Simulation summary

optPBE-vdW predicts that a neutral H interstitial in orthorhombic BiSc4Se3 (Pmmm) (calculated in a cell of 32 atoms) has a density of states within about 0.4 eV of the Fermi level of 0.611 states/eV per atom. r²SCAN gives triclinic Ba2InSr (P1) a density of states within about 0.4 eV of the Fermi level of 1.149 states/eV per atom. r2SCAN+rVV10+SOC gives Cl replacing Se (site 2 of 2) in trigonal NbS6Se2W3 (P3m1) (1 in every 8 substituted) a density of states within about 0.4 eV of the Fermi level of 0.279 states/eV per atom. TM gives a neutral Sn antisite on the Se site (3-fold site) in cubic Cr4Se8Sn (F-43m) (calculated in a cell of 26 atoms) a density of states within about 0.4 eV of the Fermi level of 0.306 states/eV per atom, a spin polarisation near the Fermi level of -11.34 %, a net spin moment of the cell of 22.18 μB and a largest spin moment on one atom of 2.950 μB. BLYP predicts that monoclinic Ag4Al3 (Cm) has a density of states within about 0.4 eV of the Fermi level of 0.294 states/eV per atom. N12 predicts that hexagonal SSb3Zr5 (P63/mcm) has a density of states within about 0.4 eV of the Fermi level of 0.539 states/eV per atom. GGA-PBEsol predicts that Pt replacing Rh (site 1 of 3) in trigonal Co5Rh3Ru4 (P3m1) (doped with 8.33% platinum) has a density of states within about 0.4 eV of the Fermi level of 1.189 states/eV per atom, a spin polarisation near the Fermi level of -1.32 %, a net spin moment of the cell of 27.51 μB and a largest spin moment on one atom of 1.749 μB. HSE12s gives Nb replacing Mo (next to 6 Ge and 4 Si) in monoclinic Ge3Mo2Si3W (Cm) (1 in every 6 substituted) a density of states within about 0.4 eV of the Fermi level of 0.162 states/eV per atom. r²SCAN gives a neutral Mn-on-Co antisite (next to 2 Co and 10 Mn) in Mn5Co3 (Cmmm) (32-atom cell) (remark: doubtful) a density of states within about 0.4 eV of the Fermi level of 0.954 states/eV per atom, a spin polarisation near the Fermi level of 15.30 %, a net spin moment of the cell of 14.37 μB and a largest spin moment on one atom of 2.861 μB. HSE gives Cd substituting for Cu in SrPt2CuGa (I-4m2) (1 in 5) a density of states within about 0.4 eV of the Fermi level of 0.329 states/eV per atom. HSEsol predicts that Hf replacing Nb (3-fold site) in hexagonal C2GaNb3 (P63/mmc) (1 in every 24 substituted) has a density of states within about 0.4 eV of the Fermi level of 0.227 states/eV per atom. HSE gives Zr substituting for Ti in TiNb2C2 (C2/c) (1 in 6) a density of states within about 0.4 eV of the Fermi level of 0.378 states/eV per atom. GGA-PBEsol predicts that monoclinic Ag2Cu3NiSn2 (Pm) has a density of states within about 0.4 eV of the Fermi level of 0.368 states/eV per atom. OFR2 predicts that orthorhombic B4Ti3 (Immm) has a density of states within about 0.4 eV of the Fermi level of 0.387 states/eV per atom. WC gives orthorhombic Ag4Cu3Pd3 (Cmmm) a density of states within about 0.4 eV of the Fermi level of 0.330 states/eV per atom. HISS predicts that a neutral Cu-site vacancy (next to 3 Ag, 5 Co and 4 Cu) in monoclinic Ag2Co3Cu3 (Cm) (calculated in a cell of 24 atoms) has a density of states within about 0.4 eV of the Fermi level of 0.236 states/eV per atom, a spin polarisation near the Fermi level of -11.59 %, a net spin moment of the cell of 17.57 μB and a largest spin moment on one atom of 2.031 μB. HSE predicts that tetragonal Co2Mn3Ni4Pt3 (P4mm) has a density of states within about 0.4 eV of the Fermi level of 0.382 states/eV per atom, a spin polarisation near the Fermi level of -26.72 % and a largest spin moment on one atom of 4.226 μB. r2SCAN+SOC gives Pt substituting for Au (site 4 of 4) in CaAu4Al8Si (P4mm) (1 in 8) a density of states within about 0.4 eV of the Fermi level of 0.272 states/eV per atom. mBEEF predicts that Hf2Nb2Ti3C7 (R-3m) has a density of states within about 0.4 eV of the Fermi level of 0.199 states/eV per atom. GGA-PBEsol gives a neutral Zn-site vacancy in hexagonal Rh2YZn3 (P6/mmm) (calculated in a cell of 36 atoms) a density of states within about 0.4 eV of the Fermi level of 0.676 states/eV per atom. r2SCAN+D3(BJ) gives a neutral Au-on-Rh antisite (site 1 of 2) in La5Rh2Au (Fmmm) (32-atom cell) a density of states within about 0.4 eV of the Fermi level of 1.031 states/eV per atom. HSE gives Zn substituting for Ge (next to 2 Ge and 8 Hf) in Hf4MoGe3 (C2/c) (1 in 12) a density of states within about 0.4 eV of the Fermi level of 0.434 states/eV per atom. HSE predicts that tetragonal CoNPdSr2 (P4/mmm) has a density of states within about 0.4 eV of the Fermi level of 0.309 states/eV per atom. HSE gives a neutral Ta-site vacancy in cubic BRu3Ta (Pm-3m) (calculated in a cell of 35 atoms) a density of states within about 0.4 eV of the Fermi level of 0.289 states/eV per atom.